Simulation summary

| formula | symmetry | case | method | remark | result |
|---|---|---|---|---|---|
| C6H7N3O3 | P212121 | N vacancy, site 4a at 0.19 0.93 0.87 | HSE06 hybrid DFT | - | transition level above valence band (+1/0) 0.76 eV; transition level below conduction band (+1/0) 4.45 eV; transition level above valence band (0/-1) 3.74 eV; transition level below conduction band (0/-1) 1.47 eV |
| MgGeTeO6 | P-31c | Mg vacancy | r²SCAN with HSE06 band edges | - | transition level above valence band (-1/-2) 1.73 eV; transition level below conduction band (-1/-2) 3.00 eV |
| orthorhombic SrY2O4 | Pnma | v_O, Wyckoff 4c, x = 0.49, y = 0.25, z = 0.28 | HSE06 hybrid DFT | further charges may be stable | transition level above valence band (+2/+1) 3.03 eV; transition level below conduction band (+2/+1) 2.31 eV; transition level above valence band (+1/0) 4.24 eV; transition level below conduction band (+1/0) 1.10 eV |
| tetragonal AlVO4 | I-4 | N_O | HSE06 hybrid DFT | - | transition level above valence band (+1/0) 1.30 eV; transition level below conduction band (+1/0) 3.71 eV; transition level above valence band (0/-1) 2.92 eV; transition level below conduction band (0/-1) 2.10 eV |
| Bi2O3 | P21/c | N on O's site, site 4e at 0.22 0.05 0.34 | r²SCAN with HSE06 band edges | further charges may be stable | transition level above valence band (+3/-1) 1.07 eV; transition level below conduction band (+3/-1) 2.27 eV |
| Ba2SeS | R-3m | Se vacancy | HSE06 hybrid DFT | further charges may be stable | transition level above valence band (+2/+1) 1.81 eV; transition level below conduction band (+2/+1) 1.10 eV; transition level above valence band (+1/0) 2.88 eV; transition level below conduction band (+1/0) 0.02 eV |
| cubic MgCd3Te4 | P-43m | Li_Cd | r²SCAN+rVV10 with HSE06 band edges | further charges may be stable | transition level above valence band (0/-1) 0.15 eV; transition level below conduction band (0/-1) 1.85 eV |
| wollastonite (CaSiO3) | P-1 | v_Si, 2i site at (0.23, 0.55, 0.32) | HSE06 hybrid DFT | further charges may be stable | transition level above valence band (-1/-2) 3.56 eV; transition level below conduction band (-1/-2) 3.10 eV; transition level above valence band (-2/-3) 4.87 eV; transition level below conduction band (-2/-3) 1.80 eV; transition level above valence band (-3/-4) 5.04 eV; transition level below conduction band (-3/-4) 1.63 eV |